PBEsol predicts that Ta3Al3C5 in P63/mmc (+1% uniaxial strain along [1-100]) has a mean transverse strain of -0.275 %.

r2SCAN gives V2OTeI2 in Pmm2 a density of states within about 0.2 eV of the Fermi level of 0.912 states/eV per atom.

MACE-MPA-0 (machine-learned potential) predicts that ZrPtSi in F-43m has a formation energy of -1.02 eV per atom.

MACE-MPA-0 (machine-learned potential) predicts that aluminum phosphide in P-6m2 has a shear modulus (Hill average) of 31.78 GPa, a Young's modulus (Hill average) of 86.19 GPa, an energy relative to the zinc blende structure of 471.9 meV/atom and a Poisson's ratio (Hill average) of 0.356.